Calculations on GdMg (P4/mmm, no. 123) with DFT-r2SCAN yield an elastic shear modulus of 24 GPa and a Young's modulus of 61 GPa.
Calculations on Tl₃AsO₄ (thallium(I) arsenate) (P6₃, no. 173) with r2SCAN+rVV10 yield an elastic shear modulus of 12 GPa and a Young's modulus of 28 GPa.
With r2SCAN+rVV10, we obtain for Cs₃Tb₂Br₉ (R3̄c, no. 167) an elastic shear modulus of 8 GPa and a Young's modulus of 20 GPa.
With DFT-r2SCAN, we obtain for NdPt₄Hg (F4̄3m, no. 216) an elastic shear modulus of 64 GPa and a Young's modulus of 171 GPa.
With r2SCAN+U, we obtain for Li12ZnFe3(HPO4)4(PO4)4 (P-1) an elastic shear modulus of 45 GPa and a Young's modulus of 113 GPa.
Calculations on Ba₂Zr₃WF₂₀ (P1, no. 1) with DFT-r2SCAN yield an elastic shear modulus of 17 GPa and a Young's modulus of 44 GPa.
With DFT-r2SCAN, we obtain for Mo₃Ir (Pm3̄n, no. 223) an elastic shear modulus of 120 GPa and a Young's modulus of 317 GPa.
With DFT-r2SCAN, we obtain for Tl₁₆Hg₇TcTe₁₆ (P1, no. 1) an elastic shear modulus of 7 GPa and a Young's modulus of 17 GPa.
Calculations on Y4CI5 (C2/m) with r2SCAN+rVV10 yield an elastic shear modulus of 23 GPa and a Young's modulus of 56 GPa.
Calculations on Fe₃Sn₇ (Im3̄m, no. 229) (nonmagnetic calculation) with DFT-r2SCAN yield an elastic shear modulus of 16.4 GPa and a Young's modulus of 46.7 GPa.
With DFT-r2SCAN, we obtain for Sr2YOsO6 (P21/c) an elastic shear modulus of 73 GPa and a Young's modulus of 189 GPa.
Calculations on In2Te2S (Cc) with r2SCAN+rVV10 yield an elastic shear modulus of 15 GPa and a Young's modulus of 37 GPa.
Calculations on Cu₂CdSnTe₂S₂ (C2, no. 5) with DFT-r2SCAN yield an elastic shear modulus of 23 GPa and a Young's modulus of 60 GPa.
With DFT-r2SCAN, we obtain for Co3Os (Fm-3m) an elastic shear modulus of 88 GPa and a Young's modulus of 234 GPa.
With DFT-r2SCAN, we obtain for YAlSe3 (P21/c) an elastic shear modulus of 20 GPa and a Young's modulus of 52 GPa.
With DFT-r2SCAN, we obtain for Sc₄Co₃Cu (P4/mmm, no. 123) an elastic shear modulus of 56 GPa and a Young's modulus of 141 GPa.